HISS run on N on O's site near the interface of amorphous Al2O3 on ZnO(11-20), 2.3 Å into the ZnO from interface 1 (remark: one site in one model; shallow levels aren't counted; a more oxidized form may be more stable) finished: q(EF = E_VBM), ZnO = 3 e, stable charge state for the Fermi level at the ZnO conduction band minimum = -1 e